Computed values

Hf2ZnIn (space group P4/mmm, no. 123), (110)-oriented surface, 4.3 Å film by DFT-r2SCAN => surface energy σ 1.60 J m-2
ordered Sn0.5Ge0.5Se (space group P2_1/c, no. 14) by rVV10 => calculated energy band gap 0.74 eV
La3Co3Ni3As5P (space group P2, no. 3), far pair by DFT (LDA) => DOS within ~0.4 eV of E_F 0.627 states/eV per atom
MgPd2Cu (space group Fm-3m, no. 225), (110)-oriented surface, 6.4 Å film by DFT-PBEsol => work function Φ 4.49 eV